Crystal & Symmetry & System & experiment & Functional & Result \\
\hline
GaNbO4 & C2/m & - & - & r2SCAN meta-GGA & bulk modulus 188 GPa \\
Zn$_{8}$WTe$_{7}$O$_{32}$ & C2, monoclinic & (010) surface plane & - & r2SCAN meta-GGA & surface energy 0.7 J/m² \\
Ag8Cd4Ge3NbTe12Se4 & Cm & (20-1) surface & - & r2SCAN+rVV10 & surface energy 0.4 J/m² \\
Zn3TeS2 & Cc & interstitial Li & - & the study of a defect (r2SCAN, against HSE06's band edges) & defect's formation energy in mid-gap, under the growth that favours it 0.65 eV; interstitial's formation energy in mid-gap, from its element -0.63 eV \\
Mn$_{7}$InN$_{2}$ & P4/mmm, tetragonal & neutral N-site vacancy, N-rich chemical potentials & - & r2SCAN meta-GGA & formation energy 1.7 eV \\
SnSb$_{2}$Te$_{4}$ & R3m, rhombohedral & - & SnSb2Te4 (R-3m): formation enthalpy -143.6 kJ/mol, or -0.2126 eV/atom (298 K, EMF measurements) & r2SCAN+rVV10 & formation energy -0.2 eV per atom \\
Gd$_{2}$Co$_{2}$In & Cmmm, orthorhombic & - & - & r2SCAN meta-GGA & density 8.48 g/cm³; energy above competing phases 7 meV/atom; cohesive energy 4.28 eV/atom; states at Fermi level 0.57 per eV per atom \\
ZrZn$_{2}$Ge & P4/mmm, tetragonal & (111) surface plane & - & r2SCAN meta-GGA & work function 4.4 eV \\